First-principles data

orthorhombic MgTaNbO6 (P21212) | DFT-r2SCAN | gravimetric heat capacity at constant volume (298 K) 0.419 kJ/(kg K)
monoclinic Bi3InSn2Se8 (C2/m) | r2SCAN+rVV10 | average phonon frequency of the Bi atoms 74 cm⁻¹ | average phonon frequency of the In atoms 101 cm⁻¹ | average phonon frequency of the Sn atoms 84 cm⁻¹ | average phonon frequency of the Se atoms 123 cm⁻¹
tetragonal ordered Mg0.75Cd0.125Zn0.125O (P4/mmm) | DFT-r2SCAN | Mg RMS displacement per axis at 0 K 0.049 Å | Cd RMS displacement per axis at 0 K 0.032 Å | Zn RMS displacement per axis at 0 K 0.041 Å | O RMS displacement per axis at 0 K 0.054 Å
orthorhombic YCrWO6 (Pna21) | r2SCAN+U | mean on-site force constant Φii of Y 212 N/m | mean on-site force constant Φii of Cr 354 N/m | mean on-site force constant Φii of W 669 N/m | mean on-site force constant Φii of O 242 N/m
PrSbO4 (P21/c) | DFT-HSE06 | electronic contribution to the dielectric constant 3.95 | refr. index 1.99 | Δn 0.057 | reflectance R (hν < Eg) 0.109 | clamped-ion polarisability 9.61 Å³ per formula unit
tetragonal EuCuTeF (P4/nmm) | DFT-r2SCAN (remark: has imaginary modes; without LO-TO splitting) | highest phonon wavenumber at q = 0 (without LO–TO splitting) 265 cm⁻¹
monoclinic Ba2MgGa2P4 (C2/m) | DFT-r2SCAN | mean on-site force constant Φii of Ba 60 N/m | mean on-site force constant Φii of Mg 57 N/m | mean on-site force constant Φii of Ga 132 N/m | mean on-site force constant Φii of P 112 N/m
tetragonal CaAgSeF (P4/nmm), hole transport | HSE06 + SOC | maximum S²σ/τ at 300 K for abs(S) ≥ 100 μV/K 16 ×10¹⁰ W/(m K² s)